La₆NiSn₂ (Fm-3m), (111) surface plane, 11.7 Å thick film
functional: r²SCAN
work function: 2.70 eV

PtPdSi₂ (P2₁/m)
functional: GGA-PBEsol
formation energy: -0.70 eV/atom

Zn₄Si₃GeO₁₂ (Cm)
functional: GGA-PBEsol
remark: doubtful: the cell and its end members may not have kept one structure
energy of mixing from ZnSiO3 and ZnGeO3 in the Ibam structure: 3.675 meV/atom

rock-salt ScP (Fm-3m)
functional: HSE06
calculated band gap: 0.00 eV
experiment: band gap = 1.1 eV (p to d gap)

CsMgTlCl₆ (P312), point defect Se_Cl, site fraction 1/18
functional: GGA-PBEsol
substitution energy: 2.58 eV

zircon-type LuVO4 (I41/amd), P substituting for O, 12.5% P
functional: vdW-DF-cx
net spin moment of the cell: 1 μB
largest spin moment on one atom: 0.669 μB

RuPb₂ (P4₂/mnm)
functional: HISS
density of states within about 0.4 eV of the Fermi level: 0.229 states/eV per atom

Ru7Ir3 (P-6m2)
functional: HSE12s
density of states within about 0.4 eV of the Fermi level: 0.691 states/eV per atom